Computed values

compound & symmetry & case & theory & isotropic hyperfine interaction with the oxygen-17 nucleus [MHz] & ¹⁷O dipolar hyperfine coupling T (A∥ = a$_{iso}$ + 2T) [MHz] & ¹⁷O quadrupole coupling constant [MHz] & spin density integrated over the atom's Voronoi cell [electrons] \\
\hline
monoclinic HfO2 & P21/c & vanadium (V, which isn't a vacancy) on Hf's site, charge -1, spin 1, about C1 symmetry, nucleus: O with 1 V at 2.02 Å and 2 Hf at 2.02 to 2.10 Å, 2.02 Å from the atom with the most spin & PBEsol on HSE06 geometries & 2.13 & -1.29 & -1.36 & 0.016 \\